Calculated properties

We ran DFT-LDA on CoNbTiSi₂ (I4̄m2) (P = 7.5 GPa) and found that its DOS within ~0.2 eV of E_F is 1.078 states/eV per atom, its spin polarisation in the vicinity of the Fermi level is 8.10 % and its maximum local spin moment is 0.794 μB.